Calculated properties

Calculations on monoclinic Pb5SnCl12 (space group C2/m, monoclinic) with r²SCAN+rVV10 yield a ΔH_f of -1.3 eV/atom.
Calculations on La2SnBi5 (space group Cmmm) with r²SCAN+rVV10 yield a ΔH_f of -0.6 eV/atom.
Calculations on tetragonal TaNi12Ge3 (space group P4/mmm, tetragonal) with r²SCAN yield a ΔH_f of -0.3 eV/atom.
With r²SCAN, we obtain for triclinic GaTi5Se8 (space group P1, triclinic) a ΔH_f of -1.2 eV/atom.